Task: estimate the DFT-PBEsol result for substitutional Ru on the Ta site at the 1/2⟨111⟩ 71° mixed dislocation in elemental tantalum [Im-3m, No. 229] (1/2⟨111⟩(110) slip system, dislocation line along ⟨111⟩, one defect every 8.5 Å along the dislocation).
Answer: distance from Ru to its nearest atom (in the bulk) 2.78 Å and Löwdin charge of Ru (in the bulk) 0.18 e

Task: estimate the DFT-r2SCAN result for an excess Ru atom in non-crystalline ZrSiO4 (charge state +2, ground-state site in each structural model, averaged over models) (remark: this method missed its lab check; a learned potential made the glass).
Answer: distance from Ru to its nearest atom 1.96 Å

Task: estimate the DFT-r2SCAN result for Ru substituting for Si at an undissociated 60° dislocation in elemental silicon [Fd-3m, No. 227] (Burgers vector 1/2⟨110⟩, line along ⟨110⟩, glide plane (111), core structure: glide set, with a 5/7 ring and its core atoms paired along the line, one defect per 15.4 Å of line).
Answer: distance from Ru to its nearest atom (in the bulk, charge 0) 2.31 Å, Löwdin charge of Ru (in the bulk, charge 0) 0.07 e and relaxation volume (in the bulk, charge 0) -2.9 Å³